Calculated properties

amorphous Se0.57Ge0.38S0.05 / r2SCAN meta-GGA (remark: a learned potential made the glass) / zero-frequency dielectric constant: 11.060